Calculated properties

We ran r²SCAN on tetragonal LaY14Sc intermetallic [P4/mmm] and found that its maximum ρλ over the transport axes is 23.0 ×10⁻¹⁶ Ω m² and its transport spin polarisation is 2 %.
We ran r2SCAN with spin–orbit coupling on triclinic C17H11NO4 [P-1] and found that its r2SCAN+SOC band gap is 3.17 eV.
We ran r²SCAN on tetragonal Ca2MgPd5Zn2 intermetallic [P4/mbm] and found that its width of the photon-energy range with hyperbolic dispersion is 0.00 eV and its ⟨ε2^inter⟩ (800–2500 nm) is 33.
When orthorhombic vanadium tungsten phosphide V2WP3 [Pmc21] is calculated with r²SCAN, the d ln μ/d ln V of the magnetic moment μ is 14.5 and the bulk modulus is 171 GPa.